r²SCAN+rVV10 gives Ge2 P6 Si1 Zn3 (space group C2) an atomic volume of 19.3 Å3/atom. DFT-HSE06 gives Al4 As3 Ga1 N2 (space group R3m) an atomic volume of 17.5 Å3/atom.